r²SCAN gives orthorhombic BaGeF4 (Amm2) a lowest ω_opt(Γ) (< 0 if imaginary) of 59.41 cm⁻¹, a mean high-frequency relative permittivity of 2.509 and a direction-averaged n(0) of 1.584.
MACE-MPA-0 (machine-learned potential) predicts that hexagonal Y3PdAl3Ge2 (P-62m) has a lowest ω_opt(Γ) (< 0 if imaginary) of 90.21 cm⁻¹.
PBEsol gives rhombohedral RbScSe2 (R-3m) a lowest ω_opt(Γ) (< 0 if imaginary) of 76.64 cm⁻¹, a mean high-frequency relative permittivity of 6.738, an average linear thermal expansion coefficient at room temperature of 16.23 10⁻⁶/K, a linear thermal expansivity normal to the c-axis at room temperature of 14.76 10⁻⁶/K, an αc at room temperature of 19.17 10⁻⁶/K and an overall Grueneisen parameter (T = 300 K) of 1.409.
PBEsol gives tetragonal Y2ScInN4 (P4mm) a lowest ω_opt(Γ) (< 0 if imaginary) of 53.74 cm⁻¹.
PET-MAD-S 1.6 (machine-learned potential) predicts that ScPt2Zn2Ga2 (R-3m) has a lowest ω_opt(Γ) (< 0 if imaginary) of 66.63 cm⁻¹.
PET-OMAD-S (machine-learned potential) predicts that tetragonal LiSr2NSe (P4/mmm) has a lowest ω_opt(Γ) (< 0 if imaginary) of 58.85 cm⁻¹.
SevenNet-l3i5 (machine-learned potential) predicts that tetragonal ScAg2Si2 (I4/mmm) has a lowest ω_opt(Γ) (< 0 if imaginary) of 57.11 cm⁻¹.
HSE06 gives tetragonal HfTiMnNi (P4mm) a lowest ω_opt(Γ) (< 0 if imaginary) of 115.4 cm⁻¹.